First-principles data

When BaNi3Zn2 in P6/mmm, hexagonal is calculated with r2SCAN, the density of electronic states g(E) within roughly 0.4 eV on either side of the Fermi level is 0.479 states/eV per atom.

We ran r2SCAN on a neutral Ni vacancy defect (site 8 of 8) in γ-Ni31Si12 (43-atom simulation cell) and found that its density of electronic states g(E) within roughly 0.4 eV on either side of the Fermi level is 0.668 states/eV per atom.

We ran HSE06 on a neutral Se antisite on the Pd site (site 2 of 2) in PtPd3Se8 in C2/m, monoclinic (36-atom simulation cell) and found that its density of electronic states g(E) within roughly 0.4 eV on either side of the Fermi level is 0.236 states/eV per atom.

We ran HSE06 on a neutral N interstitial in La5Ru2Zn in Fmmm (32-atom cell) and found that its density of electronic states g(E) within roughly 0.4 eV on either side of the Fermi level is 0.678 states/eV per atom.

When In replacing Zn in Au7Zn in Fm-3m, cubic (1 out of 4) is calculated with r2SCAN+rVV10, the density of electronic states g(E) within roughly 0.4 eV on either side of the Fermi level is 0.296 states/eV per atom.

When Pb replacing Ag in AgCuSn in F-43m, cubic (1 out of 8) is calculated with PBEsol, the density of electronic states g(E) within roughly 0.4 eV on either side of the Fermi level is 0.356 states/eV per atom.

When Zn replacing Sn in YRh2Sn in P4/mmm, tetragonal (1 out of 8) is calculated with r2SCAN, the density of electronic states g(E) within roughly 0.4 eV on either side of the Fermi level is 0.475 states/eV per atom.

We ran HSE06 on a neutral Ru antisite on the Ti site (site 1 of 4) in Ti4RuNi3Si4 in Pm, monoclinic (24-atom simulation cell) and found that its density of electronic states g(E) within roughly 0.4 eV on either side of the Fermi level is 0.412 states/eV per atom.

When Cu substituting for Ag (10-fold site) in Ba5Ag3 in Fmmm (1 in 12) is calculated with r2SCAN, the density of electronic states g(E) within roughly 0.4 eV on either side of the Fermi level is 0.982 states/eV per atom.

When CoCuO3 in R-3, rhombohedral is calculated with r2SCAN+rVV10, the density of electronic states g(E) within roughly 0.4 eV on either side of the Fermi level is 0.782 states/eV per atom.

We ran r2SCAN on a neutral Ta vacancy defect (13-fold site) in a sheet of Ta2Se (54-atom simulation cell) and found that its density of electronic states g(E) within roughly 0.4 eV on either side of the Fermi level is 0.501 states/eV per atom.

When Ti6CuAl in P-6m2 is calculated with r2SCAN, the density of electronic states g(E) within roughly 0.4 eV on either side of the Fermi level is 1.222 states/eV per atom.

We ran r2SCAN on Zr replacing Sc (site 2 of 2) in MgSc4In3 in Pmma, orthorhombic (1 out of 16) and found that its density of electronic states g(E) within roughly 0.4 eV on either side of the Fermi level is 0.737 states/eV per atom.

When a neutral La antisite on the Pd site in La2Pd2In in P4/mbm, tetragonal (30-atom simulation cell) is calculated with vdW-DF, the density of electronic states g(E) within roughly 0.4 eV on either side of the Fermi level is 0.738 states/eV per atom.

When Pd4Ag3Te in I4/mmm, tetragonal is calculated with r2SCAN, the density of electronic states g(E) within roughly 0.4 eV on either side of the Fermi level is 0.419 states/eV per atom.

When a neutral Ni antisite on the Sn site (site 2 of 2) in Ni3Ag3Sn2 in Pmm2, orthorhombic (32-atom simulation cell) is calculated with r2SCAN, the density of electronic states g(E) within roughly 0.4 eV on either side of the Fermi level is 0.681 states/eV per atom.

We ran r2SCAN+D3(BJ)-ATM on a neutral C interstitial in W3Mo in P4/mmm (32-atom cell) and found that its density of electronic states g(E) within roughly 0.4 eV on either side of the Fermi level is 0.507 states/eV per atom.

When Ba2IrZnN in P4/mmm, tetragonal is calculated with HSE06, the density of electronic states g(E) within roughly 0.4 eV on either side of the Fermi level is 0.400 states/eV per atom.

When Co substituting for Pt in PtIn2 in Fm-3m (1 in 8) is calculated with optB88-vdW, the density of electronic states g(E) within roughly 0.4 eV on either side of the Fermi level is 0.452 states/eV per atom.

When Ba3Nb2O7 in I4/mmm, tetragonal is calculated with PBEsol, the density of electronic states g(E) within roughly 0.4 eV on either side of the Fermi level is 0.239 states/eV per atom.

When Lu3ScNb4Si4 in I4mm, tetragonal is calculated with HSE03, the density of electronic states g(E) within roughly 0.4 eV on either side of the Fermi level is 0.658 states/eV per atom.

We ran r2SCAN+SOC on Pd2BiO4 in P-1 and found that its density of electronic states g(E) within roughly 0.4 eV on either side of the Fermi level is 0.216 states/eV per atom.

We ran r2SCAN on O replacing N (next to 1 Hf and 5 Zr) in ordered Hf0.6Zr0.4N in I4/mmm, tetragonal (1 out of 25) and found that its density of electronic states g(E) within roughly 0.4 eV on either side of the Fermi level is 0.314 states/eV per atom.

When a neutral In vacancy (4-fold site) in In2AlN2As in P3m1 (24-atom cell) is calculated with HSE06, the density of electronic states g(E) within roughly 0.4 eV on either side of the Fermi level is 0.309 states/eV per atom.

We ran HSE06 on Nb8ReN9 in Cm, monoclinic (dopant pair: middle) and found that its density of electronic states g(E) within roughly 0.4 eV on either side of the Fermi level is 0.199 states/eV per atom.

When Hf2TlC in P63/mmc is calculated with rMS-RPBEl (remark: doubtful), the density of electronic states g(E) within roughly 0.4 eV on either side of the Fermi level is 0.255 states/eV per atom.

When Ta2NbMoS8 in Pmm2, orthorhombic is calculated with r2SCAN+D3(BJ), the density of electronic states g(E) within roughly 0.4 eV on either side of the Fermi level is 0.514 states/eV per atom.

When CoHfF6 in Fm-3m is calculated with PBEsol, the density of electronic states g(E) within roughly 0.4 eV on either side of the Fermi level is 0.514 states/eV per atom, the spin polarization P close to the Fermi level is -100 % and the maximum spin magnetic moment on a single atom is 2.645 Bohr magnetons.

We ran r2SCAN+SOC on a neutral Y vacancy defect (20-fold site) in Y3Ir7B2 in C2/m, monoclinic (36-atom simulation cell) and found that its density of electronic states g(E) within roughly 0.4 eV on either side of the Fermi level is 0.736 states/eV per atom.

We ran r2SCAN on Al substituting for Sn in TaSn2 in P3112 (1 in 18) and found that its density of electronic states g(E) within roughly 0.4 eV on either side of the Fermi level is 0.398 states/eV per atom.

We ran PBEsol on Al replacing Ge in Mg3IrGa3Ge2 in P31m, trigonal (1 out of 6) and found that its density of electronic states g(E) within roughly 0.4 eV on either side of the Fermi level is 0.317 states/eV per atom.

When NbSnTeS2Se in Cm, monoclinic is calculated with LDA, the density of electronic states g(E) within roughly 0.4 eV on either side of the Fermi level is 0.418 states/eV per atom.